First-principles data

compound; space group; case; functional; ionization potential (IP) [eV]
orthorhombic ZnPdPt2O6; Cmmm; (021) slab, terminated by 2 O over O, from the bulk band edges; hybrid DFT (HSE06); 6.78
orthorhombic Sr2Mn2O5; Pbam; (010) slab, terminated by a half-occupied layer of O over O and Mn, from the bulk band edges; hybrid DFT (HSE06); 6.26
CsMnI3; P63/mmc; (11-20) surface, ending in half a plane of CsMnI over 2 I, from the bulk band edges; r2SCAN+U+rVV10; 5.56
triclinic Cu3Nb2O8; P-1; (12-2) slab, terminated by CuO3 over CuNb2O2, from the bulk band edges; DFT (r2SCAN); 6.35